Computed values

cubic manganese nickel silicide (Mn₃Ni₂Si) (space group No. 227) (+1.5% (001) biaxial strain) was studied in PBEsol, where its net magnetic moment equals 1.81 μB per atom. Within r²SCAN, monoclinic barium manganese cobalt fluoride (Ba₂Mn₂CoF₁₀) (space group No. 12) is found to have a net magnetic moment of 0.00 μB per atom. Within rVV10, hexagonal intermetallic MnV (space group No. 187) is found to have a net magnetic moment of 0.72 μB per atom. rhombohedral magnesium cobalt zinc oxide (Mg₂CoZn₂O₅) (space group No. 166) was studied in PBE+U, where its net magnetic moment equals 0.30 μB per atom. Within PW91, rhombohedral indium gallium copper oxide (InGaCuO₄) (space group No. 160) is found to have a net magnetic moment of 0.14 μB per atom. Within r²SCAN, gamma′-Ni3Al (space group Pm-3m) (at 16 GPa) is found to have a net magnetic moment of 0.21 μB per atom. In experiments on Ni3Al (Pm-3m) at ambient pressure, the saturation moment per atom is 0.0563 μB (magnetization measurement). Within PBEsol, orthorhombic intermetallic PtNi₂ (space group No. 71) is found to have a net magnetic moment of 0.56 μB per atom. EuAl2 (space group Fd-3m) was studied in LDA (VWN), where its net magnetic moment equals 2.32 μB per atom. Within PBE+U, tetragonal rubidium sodium manganese oxide (Rb₂Na₄Mn₂O₅) (space group No. 136) is found to have a net magnetic moment of 0.00 μB per atom. Within PBEsol, cubic perovskite CaMnO₃ is found to have a net magnetic moment of 0.00 μB per atom. Within PBEsol, tetragonal intermetallic TiNiAl₂ (space group No. 139) (under uniaxial strain of +1.5% in the [001] direction) is found to have a net magnetic moment of 0.02 μB per atom. Within r²SCAN, D03 Fe₃Si is found to have a net magnetic moment of 1.65 μB per atom. When Fe3Si (Fm-3m) is measured, the saturation moment per atom is 1.2 μB (DO3, extrapolated to 0 K).